DD-PBE0 on HSE06 geometries predicts that a vacancy–Mg defect pair (V$_\text{O}$–Mg$_\text{Hf}$) in hafnia (HfO$_{2}$) [Pca2$_{1}$] (charge +1, spin 1/2, on the O site with 3 Hf at a mean 2.10 Å, about C1 symmetry, nucleus: Hf with 7 O at 2.09 to 2.21 Å, 2.14 Å from the atom with the most spin) (remark: this charge is never the stable one; the electron may be partly the host's own; the isotropic part lacks core polarization) has a ¹⁷⁷Hf isotropic hyperfine parameter a$_{iso}$ of -20.2 MHz and an axial part (A∥ − A$_{iso}$)/2 of the ¹⁷⁷Hf hyperfine tensor of -0.79 MHz. RPBE on r2SCAN+rVV10 geometries predicts that a shorted capacitor of polar (Pca21) ZrO2 (001) between SrO-ended SrVO3(001) electrodes (8 cation planes thick, cubic perovskite SrVO3 strained to fit the film, abrupt single-domain model, polarization counted from cubic fluorite) (remark: the same calculation in HSE06 missed its lab check; the electrode is strained by up to 6.3%; sensitive to spin) has a Schottky barrier for electrons Φ$_{Bn}$ (P away from the contact) of 1.25 eV, an electron barrier Φ$_{e}$ at the interface with positive bound polarization charge of 1.85 eV, an E$_{F}$ − E$_{V}$ at the interface that the polarisation points away from of 2.69 eV and a hole barrier height for polarization directed toward the interface of 2.09 eV. r2SCAN+rVV10//rev-vdW-DF2 predicts that HCOOH* → HCOO* + H* on Cp-precovered Rh(211) (1.7 Cp/nm²) (1.78 nm² cell) (remark: the same calculation in rev-vdW-DF2 missed its lab check on clean surfaces' barriers; the search may have missed a lower arrangement of the layer; the slab's lower magnetic state isn't used) has an activation barrier relative to the adsorbed reactant of 0.28 eV and an activation energy of the reverse reaction from the separately adsorbed products of 1.36 eV. r2SCAN meta-GGA predicts that H-decorated N_Si near the interface of SiO$_{2}$ on Si(001), interface model 3 (0.8 Å into the amorphous SiO2 from interface 1) (remark: one site in one model; a metastable level in HSE06; the passivant doesn't stay bonded at the defect; its depth differs with its charge; the same calculation in HSE06 missed its lab check) has a thermodynamic transition level ε(+2/+1) relative to the Si valence band maximum of 0.03 eV. harmonic transition-state theory on r2SCAN+rVV10//rev-vdW-DF2 gives bond scission Si$_{3}$H$_{8}$* → SiH$_{3}$SiH$_{2}$SiH$_{2}$* + H* on Ru/Si-terminated CsCl-structure RuSi(110) bearing 6.2 coadsorbed CO per nm² (0.97 nm² cell) (remark: the same calculation in rev-vdW-DF2 missed its lab check on clean surfaces' barriers; it may split as it lands) a log₁₀ of the forward rate constant k$_{f}$ (s⁻¹) at 200 °C of 6.6, a log₁₀ of the forward rate constant k$_{f}$ (s⁻¹) at 300 °C of 7.7 and a log₁₀ of the forward rate constant k$_{f}$ (s⁻¹) at 400 °C of 8.5. ωB97M-V/SMD//B3LYP-D4 gives the aqueous oxidation of the Si-H bond of SiH2(SiH3)-H (a cluster model of silicon) by peracetic acid (3 further explicit waters, etchant at 1 mol/L, one-step oxidation) (remark: this method missed its lab check; the change with temperature is unreliable) an effective activation Gibbs energy at 80 °C (maximum rise above the lowest preceding minimum, reactants included) of 151.3 kJ/mol and a lg(k/s⁻¹) per bond from Eyring theory at 80 °C and c(etchant) = 1 mol/L of -9.5. HSE06 ΔSCF on r2SCAN geometries predicts that an In atom (neighbours O at 2.11, 2.11, 2.13, 2.19, 2.21 and 2.46 Å; nearest metal Ga at 2.94 Å) in amorphous In-Ga oxide (In:Ga = 1:5) (defect-free, quenched sample 6) (remark: not checked against measurements; a learned potential made the glass) has a ΔBE(In 3d) relative to the In mean in the defect-free film of -0.04 eV. DFT (PBEsol) predicts that the band of the symmetric C-H stretch of CH3 bonded to Si (3 modes per cell) at the reacting site after the step O-H* + SiMe3(NMe2) → O-SiMe3* + HNMe2 on (10$\bar{1}$0) surface of AlN with one OH group bonded to each outermost aluminum and one hydrogen atom to each outermost nitrogen (0.9 nm² cell) (remark: the product may have lower forms) has an avg. bond length (stretching bonds) of 1.104 Å. RPBE gives Pd at the coincidence interface of Cu(111) with C-terminated 3C-SiC(-1-1-1) (one solute atom per 0.72 nm², matched at 13:9 surface cells, rotated by 13.9°, SiC strained by -1.4% and -1.4%) (remark: the same calculation in r2SCAN missed its lab check; an idealized interface, with no sites tried inside the SiC) a free-surface minus interface segregation energy per solute atom (Rice-Wang, negative = embrittling), with the solute on the Cu fracture surface of -0.09 eV. RPBE ΔSCF on r2SCAN+rVV10 geometries predicts that a C atom (bonded to 2 H and 2 C; one of 5 alike) of intact adsorbed (1,5-cyclooctadiene)(ethylcyclopentadienyl)iridium on pristine Ir(111) (coverage 0.63 per nm²) (remark: its lab check passed, but had no case like this; partly dissociated, with a bond stretched by over 18%) has an E$_{B}$(C 1s) (E$_{F}$ = 0, calibrated to one experimental line) of 284.10 eV. r2SCAN ΔSCF predicts that an O atom (neighbours Ga at 1.93 Å (which has 5 O), In at 2.07 Å (6 O), In at 2.19 Å (6 O)) in In-Ga-Zn oxide (amorphous, 3:1:1 metal atomic ratio) (defect-free, quenched sample 7) (remark: not checked against measurements; a learned potential made the glass) has a ΔBE(O 1s) relative to the O mean in the defect-free film of -0.71 eV. r2SCAN meta-GGA predicts that Ti on Mg's site next to interstitial H in MgO [Fm-3m] (charge -1, C3v symmetry, local vibrational mode: the 2nd highest of 2, 2-fold degenerate) has a Δω$_{harm}$ (H→D at the defect) of -455.3 cm-1 and a ratio of harmonic wavenumbers before and after replacing the H atom in the defect with deuterium of 1.391. HISS gives substitutional Mo on the Al site in α-aluminum oxide (net spin 2 μB at charge -1 and 1 μB at charge -2) (remark: such values missed their lab check) a luminescence band width at 0 K for capture of a hole by the defect with charge -2 of 0.72 eV. r2SCAN meta-GGA gives a C–Sn defect pair (C$_\text{i}$–Sn$_\text{Si}$) in silicon (Si) (net spin 0 μB at charge 0 and 1 μB at charge -1) a generalised configuration coordinate offset ΔQ between the 0 and -1 charge states of 1.24 amu^½ Å and a maximum ionic displacement between the 0 and -1 charge states of 0.09 Å. TASK predicts that an O vacancy with 2 H atoms added near the interface between amorphous SiO$_{2}$ and monolayer MoS$_{2}$ (1.8 Å into the amorphous SiO2 from interface 1) (remark: one site in one model; one charge is only metastable; the passivant doesn't stay bonded at the defect; includes a wider rearrangement of the stack; an unsure charge correction; the same calculation in HSE06 missed its lab check) has a defect level (+4/+2) above the valence band edge of monolayer MoS$_{2}$ of -0.94 eV and a defect level (+4/0) above the valence band edge of monolayer MoS$_{2}$ of -1.42 eV. PBEsol ΔSCF on r2SCAN+rVV10 geometries predicts that a C atom (bonded to N and 3 C; one of 2 alike) of intact adsorbed SiH2(NHtBu)2 on bare C54-phase TiSi$_{2}$(001) (coverage 0.64 per nm²) (remark: its lab check passed, but had no case like this; the thin slab distorts; the surface is metastable, as it has a lower form; at best metastable, as a reacted form is lower; the hole is probably overscreened in this small cell) has an E$_{B}$(C 1s) (E$_{F}$ = 0, calibrated to one experimental line) of 286.91 eV.